RPA, on RPBE's structures run on L10 PdAu (P4/mmm), (101) surface, sites: 1 finished: adsorption energy of OH in the RPA = 0.78 eV
RPA, on RPBE's structures run on orthorhombic Au₂Ge₃Si₂(001) surface (Pmma, no. 51), sites: 1 finished: adsorption energy of OH in the RPA = 0.83 eV